Calculated properties

With AM05, we obtain for a neutral Nb vacancy in AlB2-type NbB2 (P6/mmm) (24-atom cell, Nb-rich) (remark: doubtful: it includes the strain energy of another functional's geometry) a defect formation energy of 2.67 eV.
Calculations on a 2D form of GeBiSbTe4 (R3m) (1 monolayer) with LDA yield a computed band gap E$_g$ of 0.40 eV. Measurements on bulk GeBiSbTe4 (trigonal, R-3m) find a band gap of 0.2 eV.
With MACE-MPA-0 (machine-learned potential), we obtain for the (010) surface of marcasite FeTe2 (Pnnm) (12.3 Å film) a surface energy γ of 0.54 J m-2.
Calculations on CaCo$_2$As$_2$ (No. 139) with SevenNet-l3i5 (machine-learned potential) yield a mean atomic volume of 16.7 Å^3/atom.
Calculations on a P-on-O substitution in BiRuO$_3$ (No. 161) (dopant: P, 16.7%) with r2SCAN yield an average DOS within approximately ±0.4 eV of the Fermi level of 0.515 states/eV per atom.
Calculations on substitutional Sb in a sheet of P (dopant: Sb, 12.5%) with PBEsol (remark: doubtful) yield an E$_{vac}$ − E$_{CBM}$ of 4.35 eV.
With PBEsol, we obtain for F substituting for O in α-quartz SiO2 (P3221) (1 in 18) a substitution energy of 2.73 eV.
Calculations on HfZr$_3$Mn$_8$ (No. 156) with PBEsol yield a net magnetization of 0.31 Bohr magnetons per atom.
Calculations on a sheet of GeSb2Te4 (R3m) (1 layer) with LDA (remark: doubtful) yield an E$_{vac}$ − E$_{CBM}$ of 4.46 eV.
With SCAN, we obtain for a (100) slab of GeSi$_5$ (No. 44) (slab thickness 7.8 Å, H-passivated) (remark: doubtful: it includes the strain energy of another functional's geometry) a γ (relative to bulk and molecular H$_2$) of 0.157 J m-2.
Calculations on La$_4$HfTi$_3$O$_{14}$ (No. 166) with HSEsol (remark: doubtful: it includes the strain energy of another functional's geometry) yield an alloy formation enthalpy from the Fd$\bar{3}$m parent compounds La$_2$Ti$_2$O$_7$ and La$_2$Hf$_2$O$_7$ of 2.135 meV per atom.
Calculations on HfSbCl (No. 156) with LDA yield an average DOS within approximately ±0.2 eV of the Fermi level of 0.551 states/eV per atom.
Calculations on GaAlNP (No. 156) with PBEsol (remark: without LO-TO splitting) yield a highest optical phonon frequency at Γ of 663 cm⁻¹.
With PBE, we obtain for a neutral missing Si atom (site 1 of 7) in SnSi$_7$C$_8$ (No. 6) (32-atom host supercell, chemical potentials taken from the elemental phases) a defect formation energy of 6.93 eV.
Calculations on a (110) film of RuNiSi2 (about 8 Å thick, with Co for the outermost Ru) with r2SCAN+rVV10 yield an average DOS within approximately ±0.2 eV of the Fermi level of 0.460 states/eV per atom.
With HSE06, we obtain for CuCdSn$_2$O$_6$ (No. 146) a computed band gap E$_g$ of 0.00 eV.
With r2SCAN, we obtain for Co$_2$Ni$_2$SiGe (No. 6) an average DOS within approximately ±0.4 eV of the Fermi level of 0.585 states/eV per atom, a spin polarization ratio near the Fermi energy of -33.86 % and a largest local spin magnetic moment μ$_{spin}$ of 1.150 Bohr magnetons.
Calculations on a Br-on-Se substitution in a sheet of Sb$_2$SeTe$_2$ (14.3% Br-doped, at an in-plane biaxial strain of +0.75%) with PBEsol yield a z$_{max}$ − z$_{min}$ of the atomic positions of 7.264 Å, an average bond length at the dopant site (3 nearest neighbors) of 3.036 Å and a ΔA$_{atom}$/A$_{atom}$ of 0.000 %.
Calculations on RbNaH$_2$ (No. 123) with r2SCAN yield a length of lattice vector a of 3.927 Å and a c of 5.563 Å.
With PBEsol, we obtain for a (010) slab of M'-type LuTaO$_4$ (16.2 Å thick) an E$_{vac}$ − E$_{CBM}$ of 3.68 eV.
With WC, we obtain for a neutral missing C atom in B1 TiC (32-atom supercell) an average DOS within approximately ±0.4 eV of the Fermi level of 0.236 states/eV per atom.
Calculations on a neutral Sn-on-S antisite defect (site 1 of 4) in NbW$_2$SnS$_8$ (No. 187) (36-atom host supercell, chemical potentials taken from the elemental phases) with rev-vdW-DF2 yield a defect formation energy of 2.89 eV.
With PBEsol, we obtain for Pt (Fm-3m) a length of lattice vector a of 3.918 Å, a D$_{calc}$ of 21.55 g/cc, an average nearest-neighbor distance of 2.770 Å and a closest atom–atom distance of 2.770 Å. As measured, it has a = 3.912 Å (fcc (A1)) and a density of 21.3 g/cm³ (293 K).
Calculations on TaTe$_2$ (No. 194) with r2SCAN+rVV10 yield an average DOS within approximately ±0.4 eV of the Fermi level of 0.633 states/eV per atom.
Calculations on the (10-10) surface of wurtzite SiGe (P63mc) (13.5 Å film, hydrogen-capped) with PBEsol yield a computed band gap E$_g$ of 0.62 eV. Experiment gives Si0.5Ge0.5 (alloy, amorphous) an optical gap of 1.45 eV (film, hydrogenated a-Si,Ge:H, about 50 at.% Ge, glow discharge, Tauc plot).
Calculations on an In-on-Pb substitution in Pb$_2$ZrTiO$_6$ (No. 25) (1 of 8 replaced) with PBEsol yield a length of lattice vector a of 4.001 Å, a lattice parameter b of 7.918 Å, a c of 4.284 Å, an average bond length at the dopant site (8 nearest neighbors) of 2.639 Å and a per-atom volume change ΔV/V$_0$ of -0.107 %.
With PBE, we obtain for BeGeAs2 (R3m) a ΔH$_f$ of -0.13 eV/atom.
Calculations on a (11$\bar{2}$0) slab of InGaAsSb (No. 160) (8.8 Å thick) with PW91 yield an E$_{vac}$ − E$_{CBM}$ of 4.01 eV.
Calculations on a (010) slab of Ir$_3$Pt (No. 59) (3.8 Å thick) with PBEsol yield a surface energy γ of 2.97 J m-2.
With PBE, we obtain for a (11$\bar{2}$0) slab of Mg$_4$SiGe (No. 166) (11.2 Å thick) (remark: doubtful: it includes the strain energy of another functional's geometry) a surface energy γ of 0.81 J m-2.
Calculations on a S-on-P substitution in a sheet of AgBiPCl (25% S-doped, at an in-plane biaxial strain of +1%) with BLYP (remark: doubtful: the moment doesn't fit the electron count, so bands are partly filled on this k-mesh) yield a net magnetic moment of the simulation cell (spin only) of 0.696 Bohr magnetons and a largest local spin magnetic moment μ$_{spin}$ of 0.145 Bohr magnetons.
Calculations on Mg$_3$CdO$_4$ (No. 221) with PBE+D4 (remark: doubtful: it includes the strain energy of another functional's geometry) yield a ΔH$_f$ of -2.24 eV/atom.